DFT results

[rev-vdW-DF2] a-SiO₂ terminated by OH at an areal density of 4.1 nm⁻², band of the rock of CH2 bonded to C and N (mixed with the rock of CH3 bonded to C; one mode per cell) at the reacting site after the step (O)2Hf(NEtMe)2* + H2O → (O)2Hf(NEtMe)(OH)* + HNEtMe (earlier: Hf(NEtMe)4 binds at O-H and loses NEtMe as HNEtMe, then the grafted group loses NEtMe as HNEtMe to another O-H), 1.5 nm² surface cell (remark: such values missed their lab check in r2SCAN+rVV10; one small patch, and a learned potential made the glass; the product may have lower forms): harm. freq. = 779 1/cm